Ca₄CdSe₆Sr (C2/m, No. 12) by mBEEF → volume 27.1 Å³/atom
BaO₈P₂Si (C2/m, No. 12), -3% axial strain in the [010] direction by DFT-r2SCAN → energy relative to the unstrained cell 9.395 meV/atom, uniaxial stress, positive in tension -8.000 GPa
Be₂S₄Se₃Zn₅ (R3m, No. 160) by DFT-r2SCAN → density 4.341 g/cm³, mean distance to the nearest neighbour 2.272 Å, lattice constant a 3.790 Å, lattice constant c 65.49 Å, mean distance from the Be site to its 4 nearest neighbours 2.242 Å
Be₃HgS₂Se₂ (Pmm2, No. 25), +0.8% (001) biaxial strain by DFT-PBEsol → energy relative to the unstrained cell 0.790 meV/atom, mean in-plane stress, positive in tension 0.875 GPa
ordered GeS₀.₅Te₀.₅ (Cm, No. 8), +1% (100) biaxial strain by B3PW91 → computed band gap 1.29 eV
AgAsCu₂Te₄ (I4̄2m, No. 121), +1.6% (001) biaxial strain by PET-OMAD-S (machine-learned potential) → lowest optical phonon at the zone centre (negative if imaginary) 32.84 cm⁻¹
Nb₂RuTi₂ (I4/mmm, No. 139) by rev-vdW-DF2 (remark: doubtful: it includes the strain energy of another functional's geometry) → formation energy -0.28 eV/atom
AsAuBa₂ (Fm3̄m, No. 225), constrained to the Ba₂AuSb lattice by DFT-HSE06 (remark: without LO-TO splitting) → highest zone-center phonon frequency 78 cm-1